Calculated properties

crystal	space group	case	method	remark	result
rutile TiO2	P42/mnm	interstitial Cr	DFT (r2SCAN)	a lower state may be missing	m_loc(Cr), q = +2, PAW-sphere projection 2.24 μB
monoclinic ordered Sc0.125Al0.875N	Cm	Cr substitutional on Al (Cr_Al), an ordered alloy, on the 2a site with 4 N neighbours at a mean 1.91 Å	DFT (r2SCAN)	-	m_loc(Cr), q = +2, PAW-sphere projection 1.04 μB; m_loc(Cr), q = +1, PAW-sphere projection 1.82 μB; m_loc(Cr), q = 0, PAW-sphere projection 2.52 μB; m_loc(Cr), q = -1, PAW-sphere projection 3.04 μB; m_loc(Cr), q = -2, PAW-sphere projection 3.47 μB
rock-salt MgO	-	Cr substitutional on Mg (Cr_Mg)	DFT (r2SCAN)	-	m_loc(Cr), q = +1, PAW-sphere projection 2.63 μB; m_loc(Cr), q = 0, PAW-sphere projection 3.35 μB
monoclinic HfO2	P21/c	Cr on Hf's site	DFT (r2SCAN)	-	m_loc(Cr), q = 0, PAW-sphere projection 1.94 μB; m_loc(Cr), q = -1, PAW-sphere projection 2.66 μB; m_loc(Cr), q = -2, PAW-sphere projection 3.31 μB
tetragonal ZrO2	P4_2/nmc	Cr substitutional on Zr (Cr_Zr)	DFT (r2SCAN)	this charge state isn't settled	m_loc(Cr), q = +1, PAW-sphere projection 0.95 μB; m_loc(Cr), q = 0, PAW-sphere projection 1.81 μB; m_loc(Cr), q = -1, PAW-sphere projection 2.65 μB; m_loc(Cr), q = -2, PAW-sphere projection 3.34 μB
rhombohedral ZnInGaO4	R3m	Cr substitutional on Zn (Cr_Zn)	DFT (r2SCAN)	-	m_loc(Cr), q = +1, PAW-sphere projection 2.59 μB